{"formula": "hexagonal Fe3Sn", "case": "+3.6% shear deformation between [11-20] and [0001]", "xc": "r²SCAN", "remark": "doubtful: two programs disagree under PBEsol", "shortest bond length from Fe to its first coordination sphere [angstrom]": 2.473}